Computed values

vacant O site near the boundary between non-crystalline La$_2$O$_3$ and non-crystalline HfO$_2$ (3.5 Å from interface 2 in a-La$_2$O$_3$, coordinated by 4 La) was studied in HSE06 (remark: one site in one model; a lower electronic state wasn't relaxed; includes a wider rearrangement of the stack; not converged with the cell's size; this method missed its lab check), where its thermodynamic charge-state transition energy (+1/0) measured from the valence band top of amorphous La$_2$O$_3$ equals 3.70 eV, its trap level (+1/0) below E$_C$ of a-La$_2$O$_3$ equals 1.02 eV, its thermodynamic charge-state transition energy (+1/0) measured from the valence band top of amorphous HfO$_2$ equals 4.43 eV and its trap level (+1/0) below E$_C$ of a-HfO$_2$ equals 1.13 eV.